Computed values

CsAcF4 in P4/mmm, no. 123
functional: r2SCAN
me*: 0.54 mₑ

Sr4ZnCdBi4 in Cm, no. 8
functional: HISS
me*: 0.06 mₑ

MgZnHgO3 in P2/m, no. 10
functional: LDA
me*: 0.31 mₑ

PbSn2ZnSe4 in Cm, no. 8
functional: LDA
remark: doubtful: the gap is so narrow that the bands may be inverted
me*: 0.20 mₑ

KCaBN2 in I-4m2
functional: r2SCAN
me*: 0.52 mₑ

BaPbF4 in P4/mmm
functional: MS1
me*: 0.54 mₑ

MgCdO2 in R3m
functional: mBJ
me*: 0.39 mₑ

ScAuS2 in P3m1
functional: HISS+SOC
me*: 0.86 mₑ